r2SCAN run on MoNb₂Ti₆ (P3̄m1, no. 164) finished: imaginary part of the interband dielectric function at 0.5 eV = 131, imaginary part of the interband dielectric function at 0.75 eV = 54, imaginary part of the interband dielectric function at 1 eV = 33, imaginary part of the interband dielectric function at 1.25 eV = 27, imaginary part of the interband dielectric function at 1.5 eV = 22, imaginary part of the interband dielectric function at 2 eV = 17
r2SCAN run on Ca₂Ga₃Pt₄Sb (P4̄m2, no. 115) finished: imaginary part of the interband dielectric function at 3 eV = 6.9, imaginary part of the interband dielectric function at 5 eV = 6.8
r2SCAN run on MgAu4Al (C2/m) finished: imaginary part of the interband dielectric function at 0.5 eV = 69, imaginary part of the interband dielectric function at 0.75 eV = 44, imaginary part of the interband dielectric function at 1 eV = 38, imaginary part of the interband dielectric function at 1.25 eV = 23, imaginary part of the interband dielectric function at 1.5 eV = 18, imaginary part of the interband dielectric function at 2 eV = 9.0
r2SCAN run on Al₆Ir₅Pd (Cmmm, no. 65) finished: imaginary part of the interband dielectric function at 0.5 eV = 91, imaginary part of the interband dielectric function at 0.75 eV = 41, imaginary part of the interband dielectric function at 1 eV = 28, imaginary part of the interband dielectric function at 1.25 eV = 23, imaginary part of the interband dielectric function at 1.5 eV = 18, imaginary part of the interband dielectric function at 2 eV = 12
r2SCAN run on Au₅Ba₂Ge₂ (P4/mmm, no. 123) finished: imaginary part of the interband dielectric function at 0.5 eV = 21, imaginary part of the interband dielectric function at 0.75 eV = 11, imaginary part of the interband dielectric function at 1 eV = 20, imaginary part of the interband dielectric function at 1.25 eV = 15, imaginary part of the interband dielectric function at 1.5 eV = 11, imaginary part of the interband dielectric function at 2 eV = 9.3
r2SCAN run on GaRhRuSc (F4̄3m, no. 216) finished: imaginary part of the interband dielectric function at 0.5 eV = 43, imaginary part of the interband dielectric function at 0.75 eV = 24, imaginary part of the interband dielectric function at 1 eV = 19, imaginary part of the interband dielectric function at 1.25 eV = 11, imaginary part of the interband dielectric function at 1.5 eV = 16, imaginary part of the interband dielectric function at 2 eV = 17
r2SCAN run on Ge₂HoRu₂ (I4/mmm, no. 139) finished: imaginary part of the interband dielectric function at 3 eV = 9.4, imaginary part of the interband dielectric function at 5 eV = 8.7
r2SCAN run on Cd₂GaPt (P6₃/mmc, no. 194) finished: imaginary part of the interband dielectric function at 0.5 eV = 16, imaginary part of the interband dielectric function at 0.75 eV = 18, imaginary part of the interband dielectric function at 1 eV = 8.8, imaginary part of the interband dielectric function at 1.25 eV = 5.9, imaginary part of the interband dielectric function at 1.5 eV = 12, imaginary part of the interband dielectric function at 2 eV = 24
r2SCAN run on TiCrGeC (P-3m1) finished: imaginary part of the interband dielectric function at 3 eV = 17, imaginary part of the interband dielectric function at 5 eV = 11
r²SCAN+rVV10 run on Ca2Zn3Bi4 (Cmce) finished: imaginary part of the interband dielectric function at 3 eV = 19, imaginary part of the interband dielectric function at 5 eV = 6.3
r2SCAN run on Pt₃Ru₂ (R3̄m, no. 166) finished: imaginary part of the interband dielectric function at 3 eV = 16, imaginary part of the interband dielectric function at 5 eV = 5.3
r2SCAN run on Cu₅Se₂Te₂ (C2/m, no. 12) finished: imaginary part of the interband dielectric function at 3 eV = 6.1, imaginary part of the interband dielectric function at 5 eV = 6.6
r2SCAN run on Al₃Mo (C2/m, no. 12) finished: imaginary part of the interband dielectric function at 0.5 eV = 5.2, imaginary part of the interband dielectric function at 0.75 eV = 9.2, imaginary part of the interband dielectric function at 1 eV = 14, imaginary part of the interband dielectric function at 1.25 eV = 14, imaginary part of the interband dielectric function at 1.5 eV = 17, imaginary part of the interband dielectric function at 2 eV = 20
r²SCAN+rVV10 run on NdTe (Fm3̄m, no. 225) finished: imaginary part of the interband dielectric function at 3 eV = 2.6, imaginary part of the interband dielectric function at 5 eV = 9.3
r2SCAN run on GeInLa (Cmcm, no. 63) finished: imaginary part of the interband dielectric function at 0.5 eV = 60, imaginary part of the interband dielectric function at 0.75 eV = 39, imaginary part of the interband dielectric function at 1 eV = 34, imaginary part of the interband dielectric function at 1.25 eV = 30, imaginary part of the interband dielectric function at 1.5 eV = 31, imaginary part of the interband dielectric function at 2 eV = 24
r2SCAN run on TiZn₁₃ (C2/m, no. 12) finished: imaginary part of the interband dielectric function at 0.5 eV = 121, imaginary part of the interband dielectric function at 0.75 eV = 86, imaginary part of the interband dielectric function at 1 eV = 61, imaginary part of the interband dielectric function at 1.25 eV = 48, imaginary part of the interband dielectric function at 1.5 eV = 38, imaginary part of the interband dielectric function at 2 eV = 29
r2SCAN run on La2PdSi (P21/m) finished: imaginary part of the interband dielectric function at 0.5 eV = 50, imaginary part of the interband dielectric function at 0.75 eV = 40, imaginary part of the interband dielectric function at 1 eV = 27, imaginary part of the interband dielectric function at 1.25 eV = 21, imaginary part of the interband dielectric function at 1.5 eV = 20, imaginary part of the interband dielectric function at 2 eV = 17
r2SCAN run on AuCu₂Y₄Zn (R3̄m, no. 166) finished: imaginary part of the interband dielectric function at 3 eV = 8.5, imaginary part of the interband dielectric function at 5 eV = 6.1
r2SCAN run on CuInYZn (F4̄3m, no. 216) finished: imaginary part of the interband dielectric function at 0.5 eV = 2.1, imaginary part of the interband dielectric function at 0.75 eV = 5.0, imaginary part of the interband dielectric function at 1 eV = 6.7, imaginary part of the interband dielectric function at 1.25 eV = 8.9, imaginary part of the interband dielectric function at 1.5 eV = 17, imaginary part of the interband dielectric function at 2 eV = 33
r2SCAN run on FePS (Pmn2₁, no. 31) finished: imaginary part of the interband dielectric function at 3 eV = 16, imaginary part of the interband dielectric function at 5 eV = 14
r2SCAN run on As₃Ba₂Pd₆ (P6̄2m, no. 189) finished: imaginary part of the interband dielectric function at 3 eV = 10, imaginary part of the interband dielectric function at 5 eV = 4.8
r2SCAN run on Al₃RuSc₃Sn₂ (P6̄2m, no. 189) finished: imaginary part of the interband dielectric function at 0.5 eV = 28, imaginary part of the interband dielectric function at 0.75 eV = 27, imaginary part of the interband dielectric function at 1 eV = 28, imaginary part of the interband dielectric function at 1.25 eV = 21, imaginary part of the interband dielectric function at 1.5 eV = 22, imaginary part of the interband dielectric function at 2 eV = 15
r2SCAN run on Al₃Hf₂Nb₂ (P6/mmm, no. 191) finished: imaginary part of the interband dielectric function at 0.5 eV = 77, imaginary part of the interband dielectric function at 0.75 eV = 55, imaginary part of the interband dielectric function at 1 eV = 51, imaginary part of the interband dielectric function at 1.25 eV = 34, imaginary part of the interband dielectric function at 1.5 eV = 28, imaginary part of the interband dielectric function at 2 eV = 29
r2SCAN run on CoNi₂V (I4̄m2, no. 119) finished: imaginary part of the interband dielectric function at 3 eV = 22, imaginary part of the interband dielectric function at 5 eV = 6.8